First-principles data

- NH₂- and H-covered AlN(10-10), each outermost Al bearing one NH₂ and each outermost N one H, reaction N-H* + N-Ga(NH2)2* → (N)2Ga(NH2)* + NH3 (condensation; following N-H* + GaMe3 → N-GaMe2* + CH4 and then N-GaMe2* + NH3 → N-GaMe(NH2)* + CH4 and then N-GaMe(NH2)* + NH3 → N-Ga(NH2)2* + CH4; the grafted Ga is bonded to one N and one NH2 of the surface), 0.93 nm² cell: r2SCAN+rVV10 zero-point correction to the activation barrier -0.11 eV, zero-point correction to the reaction energy (to the separated products) -0.12 eV
- amorphous multicomponent oxide with In, Ga and Zn cations in a mole ratio of 1:4:1, O atom (bonded to 1 In and 2 Ga at 1.84 to 2.14 Å), defect-free, quenched sample 4: r2SCAN (remark: such values missed their lab check; a learned potential made the glass) quadrupole coupling C_Q of ¹⁷O 3.25 MHz, field-gradient asymmetry η 0.61
- alpha-quartz germanium oxide [P3₁21], O-site N paired with a H interstitial (N_O–Hᵢ), charge +1, spin 1/2, about C1 symmetry, nucleus: O with 2 Ge at 1.74 to 1.75 Å, 3.28 Å from the atom with the most spin: r2SCAN on HSE06 geometries quadrupole coupling eQVzz/h of ¹⁷O -7.13 MHz, net spin on the atom (in its Voronoi cell) 0.007 electrons
- prereaction complex for gas-phase formation of Ta(CH₃)₂BrCl₂ and CH₄ from Ta(CH₃)₃Cl₂ and HBr by protonolysis, singlet: PBE0-D3(BJ)//ωB97X-D3(BJ) (remark: not checked against measurements) enthalpy at 298 K relative to the separated reactants -11.8 kJ/mol
- reaction of NbO(OH)₂-NHNbO(OH)₂ (a model cluster for the oxidized niobium nitride surface) with H₂O₂ in water that breaks the Nb–N bond without O–O cleavage, 3 further explicit waters, etchant at 1 mol/L, an alternative to the lowest path found, a path on which the metal first binds the new group: r2SCAN-D4/SMD//B3LYP-D4 (remark: this method missed its lab check; the metal has fewer neighbors than in many solids, so may react far more easily than its film; the metal may hold too few waters; ωB97M-V's barriers on metals are below measured ones; forms with a further bridge, which can be much lower, were left out) Gibbs energy barrier at 25 °C (largest rise from the reactants or any minimum reached first) 37.8 kJ/mol
- the gas-phase reaction Ti(tBu)(OMe)3 → Ti(OMe)3 + tBu: a collision-limit estimate on PBE0-D3(BJ) (remark: not checked against measurements) log10 of an upper bound on the high-pressure rate constant in s⁻¹ (200 °C) -0.1, log10 of an upper bound on the high-pressure rate constant in s⁻¹ (300 °C) 3.6, log10 of an upper bound on the high-pressure rate constant in s⁻¹ (400 °C) 6.1
- SiO₂/Si(001) stack (structure 3), O atom (bonded to 2 Si at 1.60 Å with an angle of 156°; 2.9 Å from the defect's centre; 4.6 Å into the amorphous SiO2 from the other interface) at an O dangling bond (backed by one Si) with F in place of the O (charge 0; 5.4 Å into the amorphous SiO2 from the interface) in a stack: r2SCAN ΔSCF on HSE06 geometries (remark: atoms' shifts narrowly missed their lab check; one small model of the interface) core-level O 1s binding-energy shift (relative to the mean line inside the amorphous SiO2 without the defect) -0.11 eV
- a-Si₂N₂O whose surface holds 1.7 NH₂, 3.4 OH and 3.4 NH per nm², O atom (bonded to C and Hf; accepting an H bond from N; one of 4 alike) of intact adsorbed Hf(OMe)4, coverage 0.85 per nm²: HSE06 ΔSCF on r2SCAN+rVV10 geometries (remark: not checked against measurements; one small patch, and a learned potential made the glass; the surface is metastable, as it has a lower form) core-level O 1s binding-energy shift (relative to O bonded to C and Hf in gaseous Hf(OMe)4) -0.64 eV
- 4H-carborundum, Si-site Mg paired with C-site P (Mg_Si–P_C), in its lowest form at each charge: r2SCAN (remark: the spin is unsure; not checked against measurements) transition level above valence band (+1/0) 0.26 eV, pressure coefficient of the transition level's height above the valence band (+1/0) 1 meV/GPa, pressure coefficient of the transition level's depth below the conduction band (+1/0) 1 meV/GPa
- fluorinated (-111)-oriented slab of monoclinic ZrO₂ with 18.0 × 10¹⁴ fluorine atoms per cm², reaction Zr(CF3COO)2* + 2 F* → Zr vacancy + ZrF2(CF3COO)2(g) at a top Zr atom (originally bonded to 6 F; already out on the surface, 6.4 Å from its lattice site), in a rebuilt form of the surface, 1.33 nm² cell: RPBE//r2SCAN+rVV10 (remark: not checked against measurements; the surface has many rebuilt forms, and lower ones may exist; the surface is metastable, as it has a lower form) desorption energy of the etch product 0.55 eV
- Zn-O bond cleavage of the Zn(OH)(H₂O)₂-OIn(OH)₂(H₂O) cluster for an oxide of In, Ga, Zn or Sn such as IGZO or ITO, by oxalic acid in aqueous solution, 3 further explicit waters, etchant at 1 mol/L, a path on which the metal first binds the new group: ωB97M-V/SMD//B3LYP-D4 (remark: this method missed its lab check; includes the metal's uptake of water; the metal may hold too few waters; forms with a further bridge, which can be much lower, were left out) Gibbs energy of the product complex relative to the separated reactants (25 °C) -97.3 kJ/mol
- reaction Ru(EtCp)2* → Ru(EtCp)* + (EtCp)* on Al-terminated RuAl(100) precovered with 4.3 C2H5 per nm², 1.61 nm² cell: harmonic transition-state theory on rev-vdW-DF2 (remark: this method missed its lab check on clean surfaces' barriers; the saddle has no imaginary mode on a rigid slab; DFT didn't follow the whole path; may be too fast, as any rise to the separated fragments isn't counted) log10 of the forward rate constant in s⁻¹ (200 °C) -15.2, log10 of the forward rate constant in s⁻¹ (300 °C) -10.3, log10 of the forward rate constant in s⁻¹ (400 °C) -6.9, log10 of the reaction probability per collision from the gas (300 °C, if the layer doesn't block it) -23.6